DFT results

Q: What does MS2 give for Ta3VC4 (space group Pm-3m)?
A: The E_form is -0.51 eV atom⁻¹.

Q: What does rMS-RPBEl give for Ir7Cd (space group Fm-3m) (remark: doubtful)?
A: The density of states within about 0.2 eV of the Fermi energy is 0.790 states/eV per atom.

Task: estimate the r2SCAN result for ordered Sc3Al0.5Ga0.5O (space group Fmmm) (-1% uniaxial strain along [010]).
Answer: density of states within about 0.2 eV of the Fermi energy 0.521 states/eV per atom, energy relative to the unstrained structure 1.055 meV atom⁻¹ and σ_uniaxial (tensile > 0) -2.034 GPa

Task: estimate the r2SCAN result for ReFe2Al (space group F-43m).
Answer: E_form 0.00 eV atom⁻¹

Q: What does PBEsol+DMFT give for MoTiGaC (space group P-3m1)?
A: The largest screened d-shell local moment in the paramagnetic phase is 0.085 μB, the largest instantaneous d-shell magnetic moment is 1.743 μB and the ratio of the quasiparticle effective mass to the band mass is 1.100.

Q: What does LDA give for carbon dioxide phase III?
A: The me* is 0.76 m_0.

Q: What does PET-OMat-S (machine-learned potential) give for Ti2MnIr2PdSn2 (space group P-4m2)?
A: The elastic stiffness constant C44 is 77.55 GPa, the Poisson's ratio (Voigt–Reuss–Hill average) is 0.339, the polycrystalline longitudinal elastic wave velocity vl is 4.664 km s⁻¹, the speed of sound (shear waves, polycrystal) is 2.303 km s⁻¹ and the elastic-constant Debye temperature TD is 306.5 K.

Task: estimate the WC result for Fe5Co3PtNi (space group P4mm) (remark: doubtful: it includes the strain energy of another functional's geometry).
Answer: E_form -0.02 eV atom⁻¹